Computed values

- RbPbRhCl6 in P312, no. 149: r2SCAN+rVV10 n-type DOS effective mass 9.3 m_e, NC (300 K) 7.1e+20 cm⁻³, E_CB2 − E_CB1 0.07 eV, hole effective mass 5.0 m_e, effective hole mass for density of states calculations 4.5 m_e, valence-band effective DOS at 300 K 2.4e+20 cm⁻³
- SrGdAl3O7 in Cmm2: r²SCAN n-type DOS effective mass 36 m_e, NC (300 K) 5.3e+21 cm⁻³, energy difference from the first conduction band to the next with the same spin 0.00 eV, hole effective mass 7.0 m_e, effective hole mass for density of states calculations 8.1 m_e, valence-band effective DOS at 300 K 5.8e+20 cm⁻³
- Rb2HfTeS2 in Cmcm, no. 63: r2SCAN+rVV10 n-type DOS effective mass 1.4 m_e, NC (300 K) 3.9e+19 cm⁻³, E_CB2 − E_CB1 0.73 eV, hole effective mass 0.96 m_e, effective hole mass for density of states calculations 1.6 m_e, valence-band effective DOS at 300 K 5.2e+19 cm⁻³
- C7H12AgBrN2O7S in P-1, no. 2: r2SCAN+rVV10 n-type DOS effective mass 7.6 m_e, NC (300 K) 5.2e+20 cm⁻³, E_CB2 − E_CB1 0.34 eV, hole effective mass 19 m_e, effective hole mass for density of states calculations 9.2 m_e, valence-band effective DOS at 300 K 7e+20 cm⁻³